Computed values

r2SCAN predicts that the (100) face of monoclinic Au5Cu4Ga2 (C2/m, #12) (12.8 Å thick layer) has a workfunction of 4.7 eV.